Calculated properties

At the r²SCAN+rVV10 level, HCl/GeO2(110) (rutile, 8.4 molecules nm⁻² adsorbed on the clean surface) (surface area of 1.07 nm² per cell) (remark: from a provisional projection; sensitive to the slab's thickness) shows an average ICOHP of the Cl-Ge bonds for added Cl coordinated to 1 Ge of -5.81 eV and a ⟨ICOBI⟩(Cl–Ge), added Cl, CN_Ge = 1 of 0.72.
At the r²SCAN+rVV10 level, H-saturated Ge(111) (one H bonded to each top Ge atom) after 2.4 HCl per nm² have been adsorbed (surface area of 1.25 nm² per cell) (remark: a rebuilt layer, which a real surface needn't reach; from a provisional projection) shows an average ICOHP of the Cl-Ge bonds for added Cl coordinated to 1 Ge of -5.94 eV and a ⟨ICOBI⟩(Cl–Ge), added Cl, CN_Ge = 1 of 0.85.